Task: estimate the r2SCAN result for GdNi3Al9 in R32.
Answer: stiffness coefficient c11 230 GPa, stiffness coefficient c12 65.1 GPa, stiffness coefficient c13 46.5 GPa, stiffness coefficient c33 239 GPa, stiffness coefficient c44 83.2 GPa and stiffness coefficient c14 0.2 GPa

Q: What does r2SCAN give for Sc8CoPt2 in C2/m?
A: The stiffness coefficient c11 is 127 GPa, the stiffness coefficient c12 is 58.2 GPa, the stiffness coefficient c13 is 52.2 GPa, the stiffness coefficient c22 is 146 GPa, the stiffness coefficient c23 is 60.7 GPa and the stiffness coefficient c33 is 127 GPa.